First-principles data

FeNi6 in R-3m, Mn substituting for Ni (site 1 of 3), 16.7% Mn by GGA-PBE (remark: doubtful) -> lattice constant a 2.487 Å, lattice constant c 42.82 Å, mean distance from the doped site to its 12 nearest neighbours 2.483 Å, change in volume per atom -0.737 %
aluminum antimonide AlSb in Cmc2₁, Te_Sb, 25% Te-doped, under +0.5% (11-20) epitaxial strain by GGA-PBEsol -> lattice constant a 4.440 Å, lattice constant b 7.570 Å, lattice constant c 7.196 Å, mean distance from the doped site to its 4 nearest neighbours 2.719 Å, change in volume per atom 2.426 %
LaYAlGaO6 in R3 by GGA-PBE -> lattice constant a 5.457 Å, lattice constant c 13.22 Å
alpha-Sn by GGA-PBE -> lattice constant a 6.656 Å, density 5.347 g/cm³, mean distance to the nearest neighbour 2.882 Å, shortest distance between two atoms other than H 2.882 Å; vs experiment: a = 6.47 Å (α, gray, diamond cubic, 291 K), density = 5.85 g/cm³ (α (grey tin), 274 K)